LaAu4Al3 (P4/mmm, No. 123) | r²SCAN+D3(BJ)-ATM+SOC | DOS near E_F (about ±0.2 eV) 0.489 states/eV per atom
Hg5Se4Te (Immm, No. 71), at the lattice parameters of Sn5Se4Te | TASK (remark: doubtful) | DOS near E_F (about ±0.2 eV) 0.536 states/eV per atom
Co2CuIn2 (I4/mmm) | r²SCAN | DOS near E_F (about ±0.2 eV) 0.631 states/eV per atom | spin polarization near E_F -66.57 % | maximum local spin moment 1.770 Bohr magnetons
In3PBi2 (P4/mmm, No. 123) | PBEsol | DOS near E_F (about ±0.2 eV) 0.514 states/eV per atom
MgSc2HfO (P4/mmm, No. 123) | mBEEF | DOS near E_F (about ±0.2 eV) 0.620 states/eV per atom
Sc5PdZn4 (P4/mmm, No. 123) | PBEsol | DOS near E_F (about ±0.2 eV) 0.880 states/eV per atom
Hf2CoAl3 (Cmmm, No. 65) | PBEsol+SOC | DOS near E_F (about ±0.2 eV) 0.733 states/eV per atom
InGaBi2 (I-42d, No. 122), under biaxial strain of +2.4% in the (001) plane | PBEsol | DOS near E_F (about ±0.2 eV) 0.095 states/eV per atom | E(ε) − E(0) 5.552 meV/atom | direction-averaged in-plane stress σ_ip (positive for tension) 1.111 GPa
Cs2NaZnF6 (Fm-3m, No. 225), under biaxial strain of +1% in the (111) plane | HSE03+SOC (remark: doubtful: the average over energy may be far from the value at the Fermi level itself, and can even change the other way) | DOS near E_F (about ±0.2 eV) 0.875 states/eV per atom
FePt3Zn2 (P4/mmm, No. 123) | WC | DOS near E_F (about ±0.2 eV) 0.610 states/eV per atom | spin polarization near E_F -49.17 % | maximum local spin moment 3.147 Bohr magnetons
Cu | LDA (VWN) | DOS near E_F (about ±0.2 eV) 0.296 states/eV per atom | average electron speed at the Fermi level 10.96 10⁵ m/s
RuFe2Al3 (P4/mmm, No. 123) | r²SCAN+SOC | DOS near E_F (about ±0.2 eV) 0.808 states/eV per atom | maximum local spin moment 1.759 Bohr magnetons | maximum absolute local orbital moment 0.045 Bohr magnetons
A15 Nb3Si (Pm-3n), -0.75% biaxial strain in the (001) plane | LDA | DOS near E_F (about ±0.2 eV) 1.307 states/eV per atom
Pd5Ag (C2/m, No. 12), under biaxial strain of +2% in the (001) plane | HISS | DOS near E_F (about ±0.2 eV) 0.892 states/eV per atom
V5CuOs4 (P4/mmm, No. 123), at the lattice parameters of V5CuFe4 | r²SCAN (remark: doubtful: it relaxed to a cell whose proportions differ from the given one's by over 8%) | DOS near E_F (about ±0.2 eV) 1.144 states/eV per atom
TaWIr3Co3 (Amm2, No. 38), under 20 GPa pressure | PBEsol | DOS near E_F (about ±0.2 eV) 0.637 states/eV per atom | maximum local spin moment 0.000 Bohr magnetons
VIr3 (Pm-3m, No. 221), under 2 GPa pressure | WC | DOS near E_F (about ±0.2 eV) 0.550 states/eV per atom | average electron speed at the Fermi level 4.765 10⁵ m/s
Pt4SiGe3 (Pmm2) | r²SCAN | DOS near E_F (about ±0.2 eV) 0.778 states/eV per atom
Y2Pt4In3 (P-3m1, No. 164) | HSE06 | DOS near E_F (about ±0.2 eV) 0.366 states/eV per atom
PbCd2SnTe4 (Pmmm, No. 47) | LAK | DOS near E_F (about ±0.2 eV) 0.151 states/eV per atom
Ti4SnC2Se (P-6m2, No. 187), under 10 GPa pressure | rev-vdW-DF2 | DOS near E_F (about ±0.2 eV) 0.424 states/eV per atom
IrN (F-43m) | optB88-vdW | DOS near E_F (about ±0.2 eV) 0.627 states/eV per atom | average electron speed at the Fermi level 5.570 10⁵ m/s
Hf3MoN3 (R3m, No. 160), under 6 GPa pressure | PBEsol | DOS near E_F (about ±0.2 eV) 0.752 states/eV per atom
zinc blende MnTe, under biaxial strain of +1.5% in the (111) plane | WC | DOS near E_F (about ±0.2 eV) 0.584 states/eV per atom | average electron speed at the Fermi level 1.847 10⁵ m/s | spin polarization near E_F -60.41 % | maximum local spin moment 4.325 Bohr magnetons [measured: unstrained MnTe (NiAs type, P63/mmc): ordered moment 5 μB (for Mn)]
MoCr4In (F-43m, No. 216) | HSE06 | DOS near E_F (about ±0.2 eV) 0.419 states/eV per atom | G_H 103.6 GPa | VRH-averaged elastic modulus E 272.0 GPa | elastic constant C11 353.5 GPa | elastic constant C12 187.4 GPa | elastic constant C44 120.0 GPa
NbW7 (P4/mmm), at 16 GPa | OFR2 | DOS near E_F (about ±0.2 eV) 0.362 states/eV per atom
CaScSeS (R3m, No. 160) | LDA | DOS near E_F (about ±0.2 eV) 0.416 states/eV per atom | average electron speed at the Fermi level 5.037 10⁵ m/s
AuIn2SnBi (P3m1, No. 156) | SCAN+rVV10 | DOS near E_F (about ±0.2 eV) 0.455 states/eV per atom
Rh3AgCu4 (Cm, No. 8) | SOGGA | DOS near E_F (about ±0.2 eV) 1.179 states/eV per atom
TiFeRhGe (F-43m) | r²SCAN | DOS near E_F (about ±0.2 eV) 0.452 states/eV per atom | average electron speed at the Fermi level 3.038 10⁵ m/s | spin polarization near E_F 69.35 % | G_H 60.26 GPa | VRH-averaged elastic modulus E 163.8 GPa | elastic constant C11 234.2 GPa
CoPd5Si3 (I-4m2) | HSE12s | DOS near E_F (about ±0.2 eV) 0.201 states/eV per atom
Cu3AsSe4 (Pm, No. 6), at the lattice parameters of Cu3AsS4 | PBEsol | DOS near E_F (about ±0.2 eV) 0.527 states/eV per atom